{"formula": "zinc-blende silicon carbide", "case": "boron-boron pair (BC–BC), 3C polytype, charge +1, spin 1/2, about Cs symmetry, nucleus: Si with 3 C at 1.86 to 1.90 Å and 1 B at 2.14 Å, 2.14 Å from the atom with the most spin, mean of 2 alike", "xc": "HSE06", "remark": "probably depends on the cell's size", "net unpaired spin inside the atomic Voronoi polyhedron [electrons]": 0.029, "N_s↑ − N_s↓ in the atom's PAW sphere [electrons]": 0.001, "p contribution to the site's PAW-sphere spin magnetisation [electrons]": 0.015, "N_d↑ − N_d↓ in the atom's PAW sphere [electrons]": 0.004}
{"formula": "θ-Al2O3", "sg": "C2/m", "case": "Hf on Al's site next to a vacancy of Al, charge 0, spin 1, on the Al site with 4 O at a mean 1.77 Å and the Al site with 4 O at a mean 1.77 Å, about Cs symmetry, nucleus: Hf with 6 O at 1.83 to 2.28 Å, part of the defect, 3.36 Å from the atom with the most spin", "xc": "DD-PBE0 on HSE06 geometries", "remark": "the ground state is unsure", "net unpaired spin inside the atomic Voronoi polyhedron [electrons]": 0.000}
{"formula": "monoclinic HfO2", "sg": "P21/c", "case": "Sc on Hf's site next to W on Hf's site, charge 0, spin 1/2, about C1 symmetry, nucleus: W with 7 O at 1.90 to 2.22 Å, part of the defect and with the most spin", "xc": "DD-PBE0 on HSE06 geometries", "net unpaired spin inside the atomic Voronoi polyhedron [electrons]": 0.756}
{"formula": "zinc-blende SiGe", "case": "silicon-site tantalum (TaSi), an ordered alloy, charge 0, spin 1/2, about D2d symmetry, nucleus: Ge with 4 Si at 2.39 to 2.40 Å, 6.07 Å from the atom with the most spin, mean of 8 alike", "xc": "r²SCAN on HSE06 geometries", "net unpaired spin inside the atomic Voronoi polyhedron [electrons]": 0.002}
{"formula": "c-boron nitride", "case": "carbon-vacancy pair (CB–VB), charge +1, spin 3/2, about Cs symmetry, nucleus: B with 4 N at 1.52 to 1.59 Å, 4.08 Å from the atom with the most spin, mean of 2 alike", "xc": "HSE06", "net unpaired spin inside the atomic Voronoi polyhedron [electrons]": -0.006, "N_s↑ − N_s↓ in the atom's PAW sphere [electrons]": -0.004, "p contribution to the site's PAW-sphere spin magnetisation [electrons]": -0.012}
{"formula": "germanium", "case": "substitutional mercury atom (HgGe), at the measured lattice, charge -1, spin 1/2, about Cs symmetry, nucleus: Ge with 3 Ge at 2.42 to 2.44 Å and 1 Hg at 2.59 Å, with the most spin", "xc": "r²SCAN on HSE06 geometries", "remark": "probably depends on the cell's size; sensitive to the k-mesh", "net unpaired spin inside the atomic Voronoi polyhedron [electrons]": 0.186}
{"formula": "silicon", "case": "tin-cobalt pair (Sn_Si–Coᵢ), charge +1, spin 1, about C2v symmetry, nucleus: Si with 4 Si at 2.35 to 2.36 Å, 4.53 Å from the atom with the most spin, mean of 4 alike", "xc": "r²SCAN on HSE06 geometries", "net unpaired spin inside the atomic Voronoi polyhedron [electrons]": 0.010}
{"formula": "hafnium silicate", "sg": "I4₁/amd, no. 141", "case": "hafnium-site manganese (MnHf), charge +1, spin 2, about Cs symmetry, nucleus: Mn with 6 O at 1.89 to 2.10 Å, part of the defect and with the most spin", "xc": "r²SCAN on HSE06 geometries", "remark": "the ground state is unsure", "net unpaired spin inside the atomic Voronoi polyhedron [electrons]": 2.950}
{"formula": "rutile germanium dioxide", "sg": "P4₂/mnm, no. 136", "case": "germanium-site mercury (HgGe), charge 0, spin 1, about D2h symmetry, nucleus: Hg with 6 O at 2.06 to 2.08 Å, part of the defect and with the most spin", "xc": "DD-PBE0 on HSE06 geometries", "net unpaired spin inside the atomic Voronoi polyhedron [electrons]": 0.531}
{"formula": "aluminum nitride", "case": "silicon-titanium pair (SiAl–TiAl), charge 0, spin 1, about C1 symmetry, nucleus: Si with 4 N at 1.72 to 1.79 Å, part of the defect, 3.17 Å from the atom with the most spin", "xc": "DD-PBE0 on HSE06 geometries", "net unpaired spin inside the atomic Voronoi polyhedron [electrons]": 0.013}
{"formula": "cubic yttrium oxide", "case": "yttrium-site bismuth (BiY), charge -3, spin 1/2, on the Y site with 6 O at a mean 2.28 Å, about C1 symmetry, nucleus: Bi with 2 O at 2.36 to 2.41 Å, part of the defect and with the most spin", "xc": "HSE06", "remark": "this charge is never the stable one", "net unpaired spin inside the atomic Voronoi polyhedron [electrons]": 0.488, "N_s↑ − N_s↓ in the atom's PAW sphere [electrons]": -0.001, "p contribution to the site's PAW-sphere spin magnetisation [electrons]": 0.319, "N_d↑ − N_d↓ in the atom's PAW sphere [electrons]": 0.006}
{"formula": "HfZrO4", "sg": "Pc", "case": "Sc on Hf's site, polar orthorhombic phase, Hf and Zr in alternate (001) planes, charge 0, spin 1/2, about C1 symmetry, nucleus: Sc with 7 O at 2.11 to 2.32 Å, part of the defect, 2.16 Å from the atom with the most spin", "xc": "DD-PBE0 on HSE06 geometries", "remark": "a lower, rearranged state exists", "net unpaired spin inside the atomic Voronoi polyhedron [electrons]": -0.011}
{"formula": "beta-silicon nitride", "sg": "P6₃/m, no. 176", "case": "carbon-titanium pair (CSi–TiSi), charge +1, spin 1/2, about C1 symmetry, nucleus: Si with 4 N at 1.72 to 1.73 Å, 1.72 Å from the atom with the most spin, the lower in isotropic coupling's size of 2 such", "xc": "DD-PBE0 on HSE06 geometries", "net unpaired spin inside the atomic Voronoi polyhedron [electrons]": 0.011}
{"formula": "monoclinic gallium oxide", "case": "titanium-hydrogen pair (Ti_Ga–Hᵢ), charge +1, spin 1/2, on the Ga site with 6 O at a mean 2.00 Å, about C1 symmetry, nucleus: Ga with 4 O at 1.83 to 1.86 Å, 3.33 Å from the atom with the most spin", "xc": "DD-PBE0 on HSE06 geometries", "net unpaired spin inside the atomic Voronoi polyhedron [electrons]": 0.003}
{"formula": "gallium arsenide", "case": "gallium-site palladium (PdGa), charge 0, spin 3/2, about Td symmetry, nucleus: Ga with 4 As at 2.45 Å, 6.92 Å from the atom with the most spin, mean of 12 alike", "xc": "PBEsol on HSE06 geometries", "remark": "the ground state is unsure", "net unpaired spin inside the atomic Voronoi polyhedron [electrons]": 0.002}
{"formula": "C", "sg": "Fd-3m", "case": "Mg on C's site next to O on C's site, charge +1, spin 3/2, about Cs symmetry, nucleus: C with 3 C at 1.49 to 1.50 Å and 1 Mg at 2.35 Å, with the most spin", "xc": "r²SCAN on HSE06 geometries", "remark": "the ground state is unsure", "net unpaired spin inside the atomic Voronoi polyhedron [electrons]": 0.648}
{"formula": "gallium phosphide", "case": "magnesium-zinc pair (MgGa–ZnGa), charge -1, spin 1/2, about Cs symmetry, nucleus: P with 3 Ga at 2.33 to 2.35 Å and 1 Mg at 2.48 Å, 4.05 Å from the atom with the most spin", "xc": "HSE06", "remark": "probably depends on the cell's size", "net unpaired spin inside the atomic Voronoi polyhedron [electrons]": 0.052, "N_s↑ − N_s↓ in the atom's PAW sphere [electrons]": 0.002, "p contribution to the site's PAW-sphere spin magnetisation [electrons]": 0.033}
{"formula": "quartz (silica)", "sg": "P3₂21, no. 154", "case": "magnesium-tin pair (MgSi–SnSi), charge -1, spin 1/2, about C1 symmetry, nucleus: Si with 4 O at 1.61 to 1.62 Å, 5.42 Å from the atom with the most spin", "xc": "HSE06", "remark": "HSE06, which gave the structure, may spread the hole too far", "net unpaired spin inside the atomic Voronoi polyhedron [electrons]": 0.000}
{"formula": "rutile tin dioxide", "case": "niobium-zinc pair (NbSn–ZnSn), charge 0, spin 1/2, about Cs symmetry, nucleus: Sn with 6 O at 2.01 to 2.14 Å, 2.14 Å from the atom with the most spin", "xc": "DD-PBE0 on HSE06 geometries", "net unpaired spin inside the atomic Voronoi polyhedron [electrons]": -0.006}
{"formula": "magnesium oxide", "case": "scandium-scandium pair (ScMg–ScMg), charge +1, spin 1/2, about D2h symmetry, nucleus: Sc with 6 O at 2.11 to 2.17 Å, part of the defect and with the most spin, mean of 2 alike", "xc": "PBEsol on HSE06 geometries", "net unpaired spin inside the atomic Voronoi polyhedron [electrons]": 0.382}
{"formula": "hexagonal lanthanum oxide", "case": "lanthanum-site tin (SnLa), charge 0, spin 1/2, about C3v symmetry, nucleus: La with 7 O at 2.38 to 2.76 Å, 5.33 Å from the atom with the most spin, mean of 3 alike", "xc": "PBEsol on HSE06 geometries", "remark": "this charge is never the stable one", "net unpaired spin inside the atomic Voronoi polyhedron [electrons]": 0.001}
{"formula": "sinoite (disilicon dinitride oxide)", "case": "silicon-site manganese (MnSi), charge -2, spin 5/2, about C1 symmetry, nucleus: Si with 3 N at 1.64 to 1.75 Å and 1 O at 1.65 Å, 3.01 Å from the atom with the most spin, mean of 2 alike", "xc": "HSE06", "net unpaired spin inside the atomic Voronoi polyhedron [electrons]": 0.013, "N_s↑ − N_s↓ in the atom's PAW sphere [electrons]": 0.002, "p contribution to the site's PAW-sphere spin magnetisation [electrons]": 0.004, "N_d↑ − N_d↓ in the atom's PAW sphere [electrons]": 0.004}
{"formula": "gallium nitride", "case": "gallium-site rhenium (ReGa), charge +1, spin 1/2, about Cs symmetry, nucleus: Ga with 4 N at 1.93 to 1.97 Å, 3.15 Å from the atom with the most spin", "xc": "r²SCAN on HSE06 geometries", "net unpaired spin inside the atomic Voronoi polyhedron [electrons]": 0.000}
{"formula": "rutile titanium dioxide", "case": "titanium-site nickel (NiTi), charge +1, spin 1/2, about C1 symmetry, nucleus: Ti with 6 O at 1.82 to 2.24 Å, 2.24 Å from the atom with the most spin", "xc": "PBEsol on HSE06 geometries", "remark": "this charge is never the stable one; the ground state is unsure", "net unpaired spin inside the atomic Voronoi polyhedron [electrons]": -0.013}